Calculated properties

- 4H-SiC (space group P63mc), Mg on Si's site next to Si on C's site, 4H polytype, charge -1, spin 1/2, on the quasi-cubic site of C and the quasi-cubic site of Si, about C3v symmetry, nucleus: C with 4 Si at 1.87 to 1.90 Å, 3.26 Å from the atom with the most spin, mean of 3 alike: HSE06 isotropic ¹³C hyperfine coupling constant 14.5 MHz, axial component b of the carbon-13 hyperfine tensor (A∥ = a + 2b) 2.69 MHz, atomic spin population (Voronoi partitioning) 0.027 electrons, net s-electron spin within the atom's projector augmented-wave sphere 0.002 electrons, l = 1 component of the spin population in the atom's PAW sphere 0.014 electrons
- wurtzite AlN (space group P63mc), C on N's site next to Zr on Al's site, charge -1, spin 1/2, about Cs symmetry, nucleus: C with 3 Al at 1.89 to 1.91 Å and 1 Zr at 2.14 Å, part of the defect, 2.14 Å from the atom with the most spin: DD-PBE0 on HSE06 geometries (remark: rough, as it's sensitive to the k-mesh) isotropic ¹³C hyperfine coupling constant -7.90 MHz, axial component b of the carbon-13 hyperfine tensor (A∥ = a + 2b) 1.63 MHz